DFT results

formula  symmetry  method  absorption of a small sphere in water (400 to 700 nm) [μm²/μm³]  absorption of a small sphere in water (700 to 1350 nm) [μm²/μm³]
La2Au4Al3Ge  P-4m2  r2SCAN  21  6.6
Ca4RhP  P4/mmm, no. 123  r2SCAN  18  10
Ni2TaIn  P4/mmm, no. 123  r2SCAN  9.7  6.4
NbSeS  P-6m2  r2SCAN+rVV10  6.6  3.8
Sr5Ag4In  P4/mmm, no. 123  r2SCAN  32  11
Sc5MgPd4  P4/mmm, no. 123  r2SCAN  31  7.4
Sc3IrZn2  Cmmm, no. 65  r2SCAN  18  6.7
Zr3Bi  P21/m  r2SCAN  13  5.4
LiTa3B8  P6/mmm, no. 191  r2SCAN  17  4.1
L21 Co2MnGe  -  r2SCAN  7.2  8.8
Rh2ZnSn  Fm-3m, no. 225  r2SCAN  17  7.7
Eu3InO  Pm-3m, no. 221  r2SCAN+rVV10  24  9.9